Simulation summary

CdZn3Se3Te (R3m) | r2SCAN | density 5.449 g/cm³ | mean distance to the nearest neighbour 2.488 Å | lattice constant a 4.165 Å | lattice constant c 40.97 Å | mean distance from the Cd site to its 4 nearest neighbours 2.667 Å
ordered SnS0.5Se0.5Te (P1) | PBEsol | density 5.453 g/cm³ | mean distance to the nearest neighbour 2.612 Å | lattice constant a 7.903 Å | lattice constant b 7.912 Å | lattice constant c 12.91 Å
Sc2TaCo2 (Cmmm) | r2SCAN | density 7.560 g/cm³ | mean distance to the nearest neighbour 2.641 Å | lattice constant a 3.059 Å | lattice constant b 18.91 Å | lattice constant c 2.953 Å | mean distance from the Co site to its 13 nearest neighbours 2.782 Å
Ni2AgSb (P4/mmm) | r2SCAN | density 9.866 g/cm³ | mean distance to the nearest neighbour 2.674 Å | lattice constant a 4.200 Å | lattice constant c 3.310 Å | mean distance from the Ni site to its 8 nearest neighbours 2.674 Å